[r2SCAN] RhGeTe (Pbca, orthorhombic), (010) surface plane, 9.6 Å thick film: average distance from each atom to its closest neighbor = 2.483 angstrom, slab thickness between the outermost nuclei = 8.659 angstrom, shortest interatomic contact = 2.386 angstrom